| compound | system | method | remark | spacing between cation layers 1 and 2 (counted from the polarization's positive face) [Å] | spacing between cation layers 2 and 3 (counted from the polarization's positive face) [Å] | spacing between cation layers 3 and 4 (counted from the polarization's positive face) [Å] | spacing between cation layers 4 and 5 (counted from the polarization's positive face) [Å] | spacing between cation layers 5 and 6 (counted from the polarization's positive face) [Å] |
|---|---|---|---|---|---|---|---|---|
| Pca2_1 ZrO₂ (001) slab in vacuum (6 cation layers) | c is the polar axis, 2 O per 27 Å² exchanged for F on each surface (2 F per O), faces assigned from the as-cleaved polarization | r²SCAN+rVV10 | not checked against measurements; the film left that phase as it relaxed, and what it became depends on the search | 2.825 | 2.345 | 2.824 | 2.345 | 2.824 |
| Pmn21-HfO₂ (polar orthorhombic) as a freestanding (101) slab 6 cation layers thick | indexed on a 3.4 × 5.1 × 3.8 Å cell, with 1 × (OH⁻ added on the positive face and H⁺ added on the negative face) per 26 Å² cell, faces named by its polarization as cut | r²SCAN+rVV10 | not checked against measurements; the film left that phase as it relaxed, and what it became depends on the search | 2.423 | 2.508 | 2.511 | 2.535 | 2.501 |
| Pca2_1 Hf₀.₅Zr₀.₅O₂ (001) slab in vacuum (6 cation layers) | polar axis c, Hf and Zr in alternate planes, at -1.5% biaxial strain, with 1 × (OH⁻ added on the positive face and H⁺ added on the negative face) per 26 Å² cell | r²SCAN+rVV10 | not checked against measurements | 2.467 | 2.547 | 2.547 | 2.564 | 2.534 |